amorphous InGaZnO4, O atom (bonded to 2 Ga and 1 Zn; 3.25 Å from the defect) at an O vacancy (charge 0; the missing O was bonded to 2 In and 1 Zn; nearest metals In at 1.8 Å, In at 1.8 Å, Zn at 2.9 Å, Zn at 3.4 Å and Ga at 3.6 Å) | HSE06 on r²SCAN geometries (remark: such values missed their lab check; a learned potential made the glass) | ¹⁷O C_Q 6.30 MHz